1. rutile VO2 (P42/mnm): BEEF-vdW net spin moment 0.33 μB per atom
2. Ag1 Na2 O1 Rb1 S1 (Pmn2_1, no. 31): SevenNet-l3i5 (machine-learned potential) enthalpy of formation -0.90 eV atom⁻¹
3. Ac1 Cl1 S1 (F-43m, no. 216), biaxially strained by -1% in the (111) plane: hybrid DFT (HSE06) lowest Γ-point phonon frequency excluding acoustic modes (imaginary reported as negative) 150.4 cm-1
4. As2 B3 Sb1 (I-4m2, no. 119), biaxially strained by -1% in the (001) plane: DFT-PBEsol elastic strain energy 2.599 meV atom⁻¹, mean in-plane stress σ∥ (positive = tensile) -2.832 GPa
5. As1 Mg4 N6 P1 (Cm, no. 8): DFT (r2SCAN) (remark: without LO-TO splitting) highest optical phonon frequency at Γ 969 cm-1
6. ordered In0.8Ga0.2Sb (Imm2, no. 44), biaxially strained by +2.4% in the (001) plane: DFT (r2SCAN) mean atomic volume 34.7 A^3/atom
7. In7P6As (R3m): DFT-PBEsol enthalpy of formation -0.20 eV atom⁻¹
8. Ge3 Pb1 Si1 Sn7 (P3m1, no. 156), at 1.5 GPa: DFT (r2SCAN) unit-cell edge length a 4.408 angstrom, lattice constant c 21.61 angstrom, density 5.864 g cm⁻³, avg. NN distance rNN 2.654 angstrom, shortest Sn–neighbor distance in the first coordination shell 2.630 angstrom, maximum distance from Sn to its first-shell neighbors 2.819 angstrom
9. Ta2V3Ni (R-3m): vdW-DF2 enthalpy of formation -0.13 eV atom⁻¹
10. Cd4 Mg2 S3 Se3 (P3m1, no. 156), at 4.5 GPa: r2SCAN-L mean atomic volume 24.4 A^3/atom
11. ZrPdGe (P63mc): MS2 enthalpy of formation -0.91 eV atom⁻¹
12. Al1 C2 Si1 Ti4 (P-6m2, no. 187): rSCAN enthalpy of formation -0.86 eV atom⁻¹